{"compound": "B2 OsAl", "system": "(110)-oriented surface, 6.4 Å thick", "method": "optB88-vdW", "DOS within ~0.2 eV of EF [states/eV per atom]": 1.002}
{"compound": "MoPt5Cu4", "space_group": "P4/mmm, no. 123", "system": "(110)-oriented surface, 5.8 Å thick", "method": "PBEsol", "DOS within ~0.2 eV of EF [states/eV per atom]": 0.902}
{"compound": "CaYS2", "space_group": "P4/mmm, no. 123", "system": "(110)-oriented surface, 11.0 Å thick", "method": "MVS", "DOS within ~0.2 eV of EF [states/eV per atom]": 0.277}
{"compound": "Zr5In3", "space_group": "Fmmm, no. 69", "system": "(110)-oriented surface, 12.7 Å thick", "method": "r2SCAN", "DOS within ~0.2 eV of EF [states/eV per atom]": 1.102}
{"compound": "CrPt3", "space_group": "P6_3/mmc, no. 194", "system": "(0001)-oriented surface, 11.2 Å thick", "method": "r2SCAN", "DOS within ~0.2 eV of EF [states/eV per atom]": 1.280, "spin polarization near EF [%]": 44.52, "largest single-site spin moment (m_max) [μ_B]": 3.606}
{"compound": "Sr2Sb2Te", "space_group": "I4/mmm, no. 139", "method": "r²SCAN+SOC", "remark": "doubtful", "DOS within ~0.2 eV of EF [states/eV per atom]": 0.107}
{"compound": "Mg3ZnAl", "space_group": "C2/m, no. 12", "system": "(110)-oriented surface, 4.2 Å thick", "method": "r2SCAN", "remark": "doubtful", "DOS within ~0.2 eV of EF [states/eV per atom]": 0.584}
{"compound": "ordered Ba0.5Sr1.5Zn", "space_group": "P4mm, no. 99", "system": "(110)-oriented surface, 8.3 Å thick", "method": "HSE06", "remark": "doubtful", "DOS within ~0.2 eV of EF [states/eV per atom]": 0.900}
{"compound": "CoPt", "system": "(001) film, about 7 Å thick, with Pd for the outermost Pt", "method": "PBEsol", "DOS within ~0.2 eV of EF [states/eV per atom]": 1.080, "spin polarization near EF [%]": -63.37, "largest single-site spin moment (m_max) [μ_B]": 1.894}
{"compound": "NiAu4", "space_group": "I4/m, no. 87", "system": "(110)-oriented surface, 8.9 Å thick", "method": "mBEEF", "DOS within ~0.2 eV of EF [states/eV per atom]": 0.626}
{"compound": "BaPd2Au", "space_group": "R-3m, no. 166", "system": "(10-10)-oriented surface, 6.7 Å thick", "method": "MS-B86bl", "DOS within ~0.2 eV of EF [states/eV per atom]": 0.409}
{"compound": "Sr3InAlSi2", "space_group": "Imm2, no. 44", "system": "(010)-oriented surface, 11.9 Å thick", "method": "r2SCAN", "DOS within ~0.2 eV of EF [states/eV per atom]": 0.407}
{"compound": "Co3Pt2Ni4", "space_group": "C2/m", "system": "(110) surface, 9.7 Å film", "method": "HSE06", "remark": "doubtful: the cells may be in different spin or electronic states, so their differences needn't come from the stated change", "DOS within ~0.2 eV of EF [states/eV per atom]": 0.193, "spin polarization near EF [%]": 2.00, "largest single-site spin moment (m_max) [μ_B]": 2.355}
{"compound": "In2AlF6", "space_group": "C2/m, no. 12", "system": "(010)-oriented surface, 3.6 Å thick", "method": "SG4", "DOS within ~0.2 eV of EF [states/eV per atom]": 0.068}
{"compound": "CoAl5", "space_group": "P-3m1, no. 164", "method": "HISS", "DOS within ~0.2 eV of EF [states/eV per atom]": 0.330}
{"compound": "La3Cu", "space_group": "Pnma, no. 62", "system": "(100)-oriented surface, 7.0 Å thick", "method": "HSE06", "DOS within ~0.2 eV of EF [states/eV per atom]": 1.057}
{"compound": "Ti3TaW4", "space_group": "Cmm2, no. 35", "system": "(100)-oriented surface, 7.9 Å thick", "method": "r2SCAN", "DOS within ~0.2 eV of EF [states/eV per atom]": 1.115}
{"compound": "LaGa2Al4", "space_group": "Cmmm", "method": "HSE06", "DOS within ~0.2 eV of EF [states/eV per atom]": 0.457}
{"compound": "TiTaNbRh", "space_group": "F-43m, no. 216", "system": "(110)-oriented surface, 8.9 Å thick", "method": "HSEsol", "DOS within ~0.2 eV of EF [states/eV per atom]": 0.677}
{"compound": "MgPd3P", "space_group": "P2_1/m, no. 11", "system": "(010)-oriented surface, 3.9 Å thick", "method": "HSE06", "DOS within ~0.2 eV of EF [states/eV per atom]": 0.304}
{"compound": "V2FeGa", "space_group": "Ama2", "system": "(110) surface, 9.3 Å film", "method": "HSE06", "DOS within ~0.2 eV of EF [states/eV per atom]": 0.510}
{"compound": "Mg6Ga2N", "space_group": "Fm-3m, no. 225", "system": "(111)-oriented surface, 14.9 Å thick", "method": "HSE06", "DOS within ~0.2 eV of EF [states/eV per atom]": 0.378}
{"compound": "MgScNi", "space_group": "P-62m, no. 189", "system": "(10-10)-oriented surface, 6.1 Å thick", "method": "r²SCAN+rVV10", "DOS within ~0.2 eV of EF [states/eV per atom]": 0.820}
{"compound": "La4GaSb", "space_group": "C2/c, no. 15", "system": "(100)-oriented surface, 4.1 Å thick", "method": "HISS", "DOS within ~0.2 eV of EF [states/eV per atom]": 1.254}
{"compound": "Ti3Nb3GeSi2", "space_group": "P-62m, no. 189", "system": "(10-10)-oriented surface, 11.8 Å thick", "method": "SG4", "DOS within ~0.2 eV of EF [states/eV per atom]": 0.891}
{"compound": "Ta5VMo4", "space_group": "P4/mmm, no. 123", "system": "(101)-oriented surface, 9.4 Å thick", "method": "HSE06", "DOS within ~0.2 eV of EF [states/eV per atom]": 0.639}
{"compound": "WFe5Al4", "space_group": "P4/mmm, no. 123", "system": "(101)-oriented surface, 5.6 Å thick", "method": "PBEsol", "DOS within ~0.2 eV of EF [states/eV per atom]": 0.823, "spin polarization near EF [%]": -28.50, "largest single-site spin moment (m_max) [μ_B]": 2.649}
{"compound": "Ag5Al", "space_group": "P-62m", "system": "(10-10) surface, 17.1 Å film", "method": "HSEsol", "DOS within ~0.2 eV of EF [states/eV per atom]": 0.242}
{"compound": "Zr4GaPN2", "space_group": "P-6m2, no. 187", "method": "LDA", "DOS within ~0.2 eV of EF [states/eV per atom]": 0.298}
{"compound": "Ir3Sn4", "space_group": "R-3m", "method": "PBEsol", "DOS within ~0.2 eV of EF [states/eV per atom]": 0.414, "G_Hill [GPa]": 55.21, "isotropic Young's modulus in the Voigt–Reuss–Hill (VRH) scheme [GPa]": 147.7, "second-order elastic constant C11 [GPa]": 200.9, "second-order elastic constant C12 [GPa]": 131.9, "second-order elastic constant C13 [GPa]": 112.7}
{"compound": "CaPt2GaSi", "space_group": "P4/nmm", "system": "(100) surface, 6.2 Å film", "method": "HSE12s", "DOS within ~0.2 eV of EF [states/eV per atom]": 0.357}
{"compound": "Rh3Ga", "space_group": "Pm-3m, no. 221", "system": "(111)-oriented surface, 10.9 Å thick", "method": "HSE06", "DOS within ~0.2 eV of EF [states/eV per atom]": 0.593}